DFT results

Q: What does r²SCAN give for Cu2O5Sr2 (Pmma)?
A: The magnetic moment is 0.00 μB/atom.

Task: estimate the HSEsol result for BaGa2SiTe6 (P1).
Answer: calculated smallest valence-to-conduction band separation at the same k-point 2.10 eV, mass per unit volume 5.43 g/cm^3 and decomposition energy ΔEd (compound minus competing phases) 18 meV/atom

Task: estimate the r2SCAN+rVV10 result for KPtGe2 (R-3m).
Answer: enthalpy of formation -0.36 eV/atom

Q: What does r²SCAN give for BiRh2Sb (Pmn21)?
A: The G-modulus is 52 GPa and the elastic modulus (E) is 139 GPa.

Q: What does r2SCAN+U give for Co2Si5O12 (I-4)?
A: The maximum local magnetic moment is 2.51 Bohr magnetons, the volume magnetization μ0M is 0.00 T and the energy advantage of parallel spin alignment over the best alternative arrangement is -25 meV per magnetic atom.

Task: estimate the r2SCAN+rVV10 result for VCl2·2H2O (Cmcm).
Answer: enthalpy of formation -1.29 eV/atom

Q: What does GGA-PBE give for CeIn2Rh4Sm (R-3m)?
A: The mass per unit volume is 10.11 g/cm^3, the decomposition energy ΔEd (compound minus competing phases) is -1 meV/atom and the total DOS at the Fermi energy is 1.28 per eV per atom.

Q: What does r²SCAN give for Ga2OsY (P63/mmc)?
A: The enthalpy of formation is -0.41 eV/atom.

Q: What does r²SCAN give for La2NaPS2 (P63/mmc)?
A: The mass per unit volume is 4.07 g/cm^3, the decomposition energy ΔEd (compound minus competing phases) is 25 meV/atom and the cohesive energy per atom is 5.04 eV/atom.

Q: What does GGA-PBE give for Tl5Te3 (I4/mcm)?
A: The mass per unit volume is 8.66 g/cm^3, the decomposition energy ΔEd (compound minus competing phases) is 7 meV/atom, the cohesive energy per atom is 2.44 eV/atom and the total DOS at the Fermi energy is 0.355 per eV per atom.
As measured, Tl5Te3 (I4/mcm) has a density of 9.29 g/cm³ (Cr5B3 type, X-ray density, X-ray diffraction).

Q: What does HSE06 give for BaLi2Si (Pmmn)?
A: The calculated bandgap energy is 0.00 eV.

Task: estimate the GGA-PBE result for ILaPt (Pnma).
Answer: magnetic moment 0.00 μB/atom

Task: estimate the r2SCAN+rVV10 result for Ga(OH)3 (R3c).
Answer: enthalpy of formation -1.46 eV/atom
Experimentally, Ga(OH)3 (phase not stated) has a formation enthalpy of -964.4 kJ/mol, or -1.428 eV/atom (298 K).

Task: estimate the r2SCAN+rVV10 result for NaCrP2Se6 (C2).
Answer: mean atomic volume 23.9 A^3/atom

Task: estimate the HSE06 result for CsMg4PSb2 (P4/mmm).
Answer: calculated bandgap energy 1.35 eV

Q: What does HSE06 with spin-orbit coupling give for Cu2BeGeSe4 (I-42m)?
A: The calculated bandgap energy is 0.63 eV.